| Formula | Space group | Case | Functional | Result |
|---|---|---|---|---|
| trigonal Sn3AuCa3Ge2 | P31m | neutral missing Ge atom, 27-site supercell | DFT-PBEsol | DOS within ~0.4 eV of EF 0.408 states/eV per atom |
| tetragonal Pd5Ni7Ti2Sc2 | I-42m | - | DFT-r2SCAN | DOS within ~0.4 eV of EF 0.727 states/eV per atom; mixing enthalpy with respect to P4/mmm ScTiPd6 and P4/mmm ScTiNi6 48.37 meV/atom |